rev-vdW-DF2 predicts that SiH3N(CH3)2 adsorbed on the Co/Si-terminated (100) surface of CoSi at an acetylacetonate precoverage of 2.6 nm⁻² (1.56 nm² cell, acac: acetylacetonate) (remark: it may split as it lands) has a C-N bond length within the adsorbate of 1.45 Å, a N-Si bond length within the adsorbate of 1.73 Å and a longest Si-H bond length within the adsorbate of 1.51 Å.